Computed values

Compound	Symmetry	Functional	Signed inversion gap at the r2SCAN level (positive if normal, negative if inverted) [eV]
rhombohedral Bi2Te3	R-3m	r2SCAN with spin-orbit coupling	-0.46
tetragonal Hg2PoS	I-42d	r2SCAN with spin-orbit coupling	-1.45
rhombohedral MgGa2As2S4	R-3m	r2SCAN with spin-orbit coupling	1.28
trigonal MgIn2As2Se2S2	P-3m1	r2SCAN with spin-orbit coupling	0.12
hexagonal BaHfSe3	P63/mmc	r2SCAN with spin-orbit coupling	-0.01